First-principles data

Task: estimate the PBEsol ΔSCF on r2SCAN+rVV10 geometries result for a C atom (bonded to H, 2 C and Ru, and to Mo of the surface; C-C 1.42 to 1.51 Å, C-Ru 2.23 Å, C-surface Mo 2.19 Å) of intact adsorbed (benzene)(1,3-cyclohexadiene)ruthenium on pristine molybdenum (110) substrate (coverage 0.89 per nm²) (remark: not checked against measurements; partly dissociated, with a bond stretched by over 18%).
Answer: core-level C 1s binding-energy shift (relative to C bonded to H, 2 C and Ru in gaseous Ru(C6H6)(chd), 1.42, 1.43 and 2.13 Å from its heavy neighbours, after adding the adsorbate-free surface's work function) -0.17 eV

Q: What does ωB97M-V//ωB97X-D3(BJ) give for the reaction MnI(CO)5(g) + e⁻ → MnI(CO)4⁻(g) + CO⁺(g) + e⁻ (remark: not checked against measurements)?
A: The E_th (thermochemical, 0 K) is 13.13 eV.

Q: What does r2SCAN + Landauer transport give for the W-rich antiphase boundary on (0 0 1) with displacement vector 1/3[0 0 -1] in C11b WSi2 (remark: this method missed its lab check on pure metals' clean boundaries; sensitive to the cell, as the crystal has few channels)?
A: The AR is 13.7 fΩ m², the electron reflection coefficient R (mean) is 65.1 % and the conductance per area from the Landauer formula is 0.04749 ×10¹⁵ S/m².

Task: estimate the HSE06 ΔSCF on r2SCAN geometries result for an In atom (with a share of the trapped electrons; neighbours O at 2.11, 2.18, 2.34 and 2.39 Å; nearest metal Ga at 2.70 Å; 2.01 Å from the defect) at an O vacancy (charge 0; the missing O was bonded to 3 In and 1 Ga; nearest metals Ga at 1.8 Å, In at 2.0 Å, In at 2.4 Å, In at 2.5 Å and Ga at 3.5 Å) in amorphous In-Ga-Zn oxide (In:Ga:Zn = 2:1:2) (remark: not checked against measurements; a learned potential made the glass).
Answer: In 3d core-level binding energy shift relative to the In average in the defect-free film -0.23 eV

Q: What does DD-r2SCAN give for hydrogen in an interstitial position next to nitrogen in an interstitial position (H_i–N_i) in monoclinic HfO2 (space group P21/c, monoclinic) (net spin 0 μB at charge +2 and 1 μB at charge +1, in a metastable form at charge +1) (remark: one charge is never the lowest (negative U); such values missed their lab check)?
A: The Franck–Condon relaxation energy in charge state +2 after a vertical transition from charge state +1 is 1.20 eV, the dimensionless Huang–Rhys coupling constant S for the defect relaxing in charge state +2 from its charge +1 geometry is 32, the effective harmonic phonon energy of the q = +2 potential energy curve in the +2/+1 configuration coordinate diagram is 32 meV and the effective harmonic phonon energy of the q = +1 potential energy curve in the +2/+1 configuration coordinate diagram is 32 meV.

Task: estimate the LAK ΔSCF on r2SCAN geometries result for a Ga atom (neighbours O at 1.84, 1.85 and 1.87 Å; H at 1.69 Å; nearest metal Ga at 2.97 Å; 1.69 Å from the defect) at interstitial H (charge -1; as H on metal; nearest metals Ga at 1.7 Å, Zn at 1.7 Å, Ga at 3.0 Å, In at 3.3 Å and Ga at 3.4 Å) in InGaZnO4 in the amorphous state (remark: not checked against measurements; a learned potential made the glass; the structure isn't a minimum in HSE06; usually not the lowest form at this charge; without the cell's charged background, about 0.2 eV higher per unit of positive charge).
Answer: Ga 2p core-level binding energy shift relative to the Ga average in the defect-free film -0.22 eV

Q: What does r2SCAN+rVV10 give for SiH(NMe2)3 adsorbed on bare Ir(111) (coverage 0.98 per nm², intact) (remark: at best metastable, as a reacted form is lower in r2SCAN+rVV10)?
A: The net Bader charge of the adsorbate is 0.34 e and the work function shift upon adsorption is -1.82 eV.

Task: estimate the DFT (r2SCAN) result for fluorine at the oxygen position (F_O) in monoclinic HfZrO4 (space group Pc, monoclinic) (polar orthorhombic phase, Hf and Zr in alternate (001) planes, charge +1, on the O site with 2 Hf at 2.04 to 2.13 Å and 1 Zr at 2.17 Å) (remark: such values missed their lab check).
Answer: O 1s initial-state CLS (binding-energy scale, perfect-crystal reference) of one atom at a distance of 3.0 Å from the defect centre 0.15 eV, O 1s initial-state CLS (binding-energy scale, perfect-crystal reference) of one atom at a distance of 3.1 Å from the defect centre 0.17 eV, O 1s initial-state CLS (binding-energy scale, perfect-crystal reference) of one atom at a distance of 3.4 Å from the defect centre 0.17 eV, O 1s initial-state CLS (binding-energy scale, perfect-crystal reference) of one atom at a distance of 3.7 Å from the defect centre 0.22 eV, O 1s initial-state CLS (binding-energy scale, perfect-crystal reference) of one atom at a distance of 4.2 Å from the defect centre 0.33 eV and initial-state O 1s core-level binding-energy shift relative to the perfect crystal, averaged over 2 atoms 4.3 Å from the defect center 0.29 eV

Task: estimate the hybrid DFT (HSE06) result for tantalum at the gallium position (Ta_Ga) in wurtzite GaN (remark: spin-orbit coupling matters here, and is left out; less sure for a partly filled d or f shell; the host's gap may be too narrow).
Answer: trap level E_t − E_v (+/2+) 3.00 eV and trap depth E_c − E_t (+/2+) 0.21 eV

Q: What does ωB97M-V//ωB97X-D3(BJ) give for gaseous Hf(NH2)3⁺ (cation of: triamidohafnium)?
A: The GS spin multiplicity is 1.

Task: estimate the ωB97M-V/SMD//B3LYP-D4 result for the Si–O cleavage reaction Si(CH3)(OH)2–OSiH3 + HF2⁻ + NH4⁺ in water (cluster model of low-κ OSG) (3 further explicit waters, etchant at 1 mol/L, its parts already together, associative path) (remark: this method missed its lab check).
Answer: gas-phase electronic contribution to ΔG‡ at 25 °C -22.9 kJ mol⁻¹, continuum solvation component of the Gibbs free energy barrier at 25 °C 17.0 kJ mol⁻¹, ZPE part of the Gibbs barrier (25 °C) 19.4 kJ mol⁻¹, thermal enthalpy term in the activation free energy at 25 °C -7.1 kJ mol⁻¹ and −TΔS‡ at 25 °C 66.8 kJ mol⁻¹

Task: estimate the hybrid DFT (HSE06) result for an O vacancy near the interface of orthorhombic Hf0.5Zr0.5O2(100) on amorphous SiO2 (5.7 Å into the orthorhombic Hf0.5Zr0.5O2 from interface 2, at a site bonded to 2 Hf + 1 Zr) (remark: one site in one model).
Answer: net spin moment, q = +1 1 μ_B, shortest Hf–Zr separation across the vacancy, charge state +1 3.60 Å and highest Hirshfeld atomic spin density, on Hf, q = +1 0.25 μ_B

Q: What does r2SCAN + Landauer transport give for C at the asymmetric 104° grain boundary (2 -3 5)/(-1 0 -1) in MnP-type NiSi (lowest arrangement found, 3.16 solute atoms per nm²) (remark: this method missed its lab check on pure metals' clean boundaries; the solute changed the boundary's structure; a lower structure may exist; may depend on the cell's size; may not be converged)?
A: The solute contribution to the specific grain boundary resistance is 0.32 fΩ m², the AR is 2.26 fΩ m², the average probability that an electron coming from the (2 -3 5) grain is reflected is 55.9 %, the average probability that an electron coming from the (-1 0 -1) grain is reflected is 59.1 % and the conductance per area from the Landauer formula is 0.2549 ×10¹⁵ S/m².

Q: What does r2SCAN+rVV10//rev-vdW-DF2 give for *SiHF3 → *SiF3 + *H over W(110) (remark: the same calculation in rev-vdW-DF2 missed its lab check; it probably has a faster way to split; no saddle was found on the path)?
A: The forward barrier on the proposed reaction coordinate, measured from the adsorbed reactant is 0.09 eV and the energy of the highest point on the proposed path relative to the gas-phase reactant is -0.24 eV.

Task: estimate the HSE06 on r2SCAN geometries result for an In atom (bonded to 5 O at 2.05 to 2.48 Å) in amorphous indium gallium zinc oxide with an atomic ratio of In:Ga:Zn = 2:1:1 (defect-free, quenched sample 4) (remark: such values missed their lab check, which had only other elements; a learned potential made the glass).
Answer: QCC C_Q for In-115 -312 MHz

Q: What does RPBE//r2SCAN+rVV10 give for the reaction Zr(acac)3* + F* + Sn(acac)2(g) → Zr(acac)4* + SnF(acac)(g) at a top Zr atom (originally bonded to 6 F) on β-ZrF4(100) slab (1.54 nm² cell) (remark: not checked against measurements; a state may be metastable; crowded by its periodic images)?
A: The ΔE_rxn for the ligand-uptake step is 0.78 eV.

Q: What does RPBE//rev-vdW-DF2 give for RhH(PF3) adsorbed on the Al/Rh-terminated RhAl(110) surface (remark: the same calculation in rev-vdW-DF2 missed its lab check)?
A: The ΔE_f [Rh(s), HF(g), PH3(g), H2(g) reference] is -2.08 eV.

Q: What does transition-state theory on r2SCAN+rVV10 give for tris(dimethylamino)silane adsorbed on a full inhibitor layer of aniline (bound by aniline → C6H6N* + ½ H2; 1.9 per nm²), less one molecule per cell, on clean (0001) surface of ruthenium (1.57 nm² cell, gas at 10 Pa) (remark: not checked against measurements; with estimated vibrations)?
A: The log₁₀ of the equilibrium fractional surface coverage of the undissociated molecule at 250 °C, reactions excluded is -3.6.

Q: What does r2SCAN+rVV10 give for trisilylamine adsorbed on amorphous Al2O3 with 7.2 OH per nm² (coverage 0.90 per nm², intact) (remark: one small patch, and a learned potential made the glass; the surface is metastable, as it has a lower form)?
A: The minimum non-bonding separation of adsorbate Si from surface O is 2.68 Å, the largest adsorption-induced change in Si-H bond length is 0.016 Å and the largest adsorption-induced change in Si-N bond length is 0.010 Å.

Task: estimate the RPBE//rev-vdW-DF2 result for the dissociation of adsorbed CH2NH2 into adsorbed CH2 and NH2 on Si-terminated C49 TiSi2(021) (lattice parameters a < c < b) (remark: not checked against measurements).
Answer: ΔE_r (each adsorbed species calculated separately) -0.73 eV

Task: estimate the DFT (r2SCAN) result for t-phase ZrO2 (P42/nmc) with 6.25% In (cation-site basis) and 1.56% compensating O vacancies (O-site basis) (clamped to the polar phase's (111) plane at 0% biaxial strain, in its own lowest orientation, one quasi-random Zr30In2O63 cell) (remark: not checked against measurements).
Answer: direction-averaged optical permittivity 5.02

Q: What does DFT-PBEsol give for non-polar orthorhombic (Pbcn) Hf0.5Zr0.5O2 with Lu on 6.25% of the cation sites and compensating vacancies on 1.56% of the O sites (stress-free, one quasi-random Hf15Zr15Lu2O63 cell) (remark: not checked against measurements)?
A: The shortest axis of the pseudocubic unit cell is 4.974 Å, the intermediate-length cell edge in the pseudocubic setting is 5.211 Å and the longest pseudocubic lattice constant is 5.673 Å.

Q: What does r2SCAN on r2SCAN+rVV10 geometries give for an F atom (bonded to Si of the surface) of reacted BF3 (split into CH3BF2 (with CH3 from the slab, with no bond to the surface) and F (on Si)) on CH3-terminated amorphous SiO2 (4.1 Si-CH3 nm⁻²) (coverage 0.69 per nm²) (remark: one small patch, and a learned potential made the glass; other products may be lower)?
A: The initial-state Bader charge of F (no core hole) is -0.85 e, the F Bader charge (core-hole state, incl. hole charge) is -0.02 e and the change in adsorbate Bader electron population from the ground state to the core-hole state (overestimates electron transfer) is 0.17.

Q: What does RPBE//rev-vdW-DF2 give for the reaction Al(CH3CH(CH2)CH3)* → Al* + CH3CH(CH2)CH3* on Al-terminated θ-CuAl2(001) (remark: the saddle has no imaginary mode on a rigid slab)?
A: The activation barrier relative to the adsorbed reactant is 0.50 eV.

Q: What does DD-RSH-CAM give for N on Se's site in α-GeSe (space group Pnma) (remark: not converged with the cell's size; a charge may not be stable; this method missed its lab check on levels)?
A: The zero-phonon energy for electron capture at a centre of charge 0 is 1.12 eV, the lattice relaxation energy for electron capture by the 0 charge state is 0.33 eV, the mean energy of the phonons coupled to electron capture by a center of charge 0 is 33 meV, the lower limit of the Huang-Rhys parameter for electron capture at q = 0 is 9.9, the classical electron capture barrier for charge state 0 is 0.48 eV and the luminescence band maximum for radiative capture of an electron by the defect with charge 0 is 0.79 eV.

Task: estimate the r2SCAN+rVV10 result for PH3 adsorbed on diamond(100)-(2×1) with one H on each dimer atom (coverage 0.99 per nm², intact).
Answer: minimum non-bonding separation of adsorbate P from surface H 2.79 Å and largest adsorption-induced change in P-H bond length 0.002 Å

Q: What does r2SCAN-D4//ωB97X-D3(BJ) give for the gas-phase dissociative ionization e⁻ + AuMe(C2H4) → Au(C2H4)⁺ + CH3 + 2 e⁻ (remark: not checked against measurements)?
A: The E_th (thermochemical, 0 K) is 10.12 eV.

Q: What does DFT (r2SCAN) give for an O atom (bonded to 1 In and 2 Ga; 3.16 Å from the defect) at interstitial H (charge -1; as a hydroxyl; nearest metals Ga at 2.4 Å, Ga at 2.4 Å, In at 2.5 Å, In at 2.6 Å and Ga at 3.0 Å) in amorphous In-Ga oxide (In:Ga = 1:5) (remark: such values missed their lab check; a learned potential made the glass; metals trap two of the electrons, and in HSE06 such forms are almost never as stable as charge +1)?
A: The C_Q(¹⁷O) is 3.07 MHz and the EFG tensor asymmetry is 0.32.

Task: estimate the PBEsol on HSE06 geometries result for Ag on Si's site in diamond cubic Si (space group Fd-3m) (charge 0, spin 1/2, about Cs symmetry, nucleus: Si with 3 Si at 2.32 to 2.35 Å and 1 Ag at 2.48 Å, 3.97 Å from the atom with the most spin) (remark: not the lowest state that a search found; not HSE06's ground state; may be spin-contaminated; sensitive to the k-mesh; rough, as it's sensitive to the k-mesh; the isotropic part lacks core polarization).
Answer: isotropic hyperfine constant a(²⁹Si) 86.2 MHz and b(²⁹Si) (A∥ = a + 2b) 24.0 MHz

Task: estimate the r2SCAN+rVV10 result for a short-circuited CoSi2(111)/AlN(0001)/CoSi2(111) capacitor with a wurtzite film and Si-terminated electrodes (8 cation planes thick, fluorite-type CoSi2 strained to fit the film, abrupt single-domain model) (remark: not checked against measurements; an electrode reconstructed).
Answer: out-of-plane polarization at the film center normalized to the bulk value 101 %

Task: estimate the r2SCAN-D4//ωB97X-D3(BJ) result for the reaction PtBr4(g) → PtBr3(g) + Br(g) (remark: not checked against measurements; a ground state's spin is unsure).
Answer: 0 K bond dissociation energy 1.92 eV

Q: What does HSE06 ΔSCF give for an O atom (bonded to 1 Si at 1.61 Å and 2 La at 2.59 to 2.63 Å; 0.6 Å into the amorphous La2O3 from the interface) in a stack of La2O3 on SiO2 (both amorphous) (remark: atoms' shifts narrowly missed their lab check; one small model of the interface)?
A: The O 1s XPS peak shift towards higher binding energy from the average position inside the amorphous La2O3 is 1.69 eV.